Within PBE, Heusler Co2TiGe (transition: Curie) is found to have a magnetic disordering energy of 59 meV per spin, a fraction of the local moment magnitude retained in the spin-disordered state of 65 % and a pressure difference Δp (magnetically disordered minus ordered) of -1.0 GPa.

monoclinic manganese chromate (MnCrO4) (space group P21/c) (transition: Curie) was studied in r2SCAN, where its magnetic disordering energy equals 4 meV per spin, its fraction of the local moment magnitude retained in the spin-disordered state equals 96 % and its pressure difference Δp (magnetically disordered minus ordered) equals -0.9 GPa.

Within r2SCAN, orthorhombic GdPtAu (space group Pnma) (transition: Néel) is found to have a magnetic disordering energy of 4 meV per spin, a fraction of the local moment magnitude retained in the spin-disordered state of 100 % and a pressure difference Δp (magnetically disordered minus ordered) of 0.0 GPa.

Within r2SCAN, monoclinic Ba3Fe4CrO12 (space group C2) (transition: Curie) is found to have a magnetic disordering energy of 225 meV per spin, a fraction of the local moment magnitude retained in the spin-disordered state of 102 % and a pressure difference Δp (magnetically disordered minus ordered) of 1.3 GPa.